First-principles data

Formula & Symmetry & Case & Method & Result \\
\hline
Ca$_{4}$SnSe$_{2}$S$_{3}$ & Cmcm & (010)-oriented surface & r2SCAN meta-GGA & ionization energy 3.93 eV \\
NaLi$_{3}$CaGd$_{4}$Mg$_{3}$Si$_{4}$O$_{16}$F$_{8}$ & C2 & - & HSE06 hybrid DFT & theoretical least direct gap 5.92 eV; density 4.77 g/cm³; energy above competing phases 15 meV/atom \\
HgZn$_{17}$PdTe$_{18}$ & Pmn2$_{1}$ & (100)-oriented surface & r2SCAN meta-GGA & surface energy 0.29 J/m² \\
DyAl$_{3}$C$_{3}$ & Pnma & - & r²SCAN+rVV10 & shear modulus 147 GPa; Young's modulus 342 GPa \\